* Nb2V4Zn3N3 in C2/c: r²SCAN calculated band gap 0.00 eV
* NaTlTiF6 in P312: r2SCAN + SOC magnitude of the valence-band spin splitting 0.00 meV, conduction band spin-splitting energy 8 meV
* NbMo5 in C2/m: r²SCAN calculated band gap 0.00 eV
* K3CeF8 in Pm-3m: r²SCAN Vzz(K) 2.09 ×10²¹ V/m², EFG asymmetry (K) 0.00, magnitude of e²qQ/h at the K site 3.04 MHz, maximum potassium nuclear quadrupole resonance (NQR) frequency 1.52 MHz, Vzz(Ce) 0.00 ×10²¹ V/m², Vzz(F) 0.83 ×10²¹ V/m²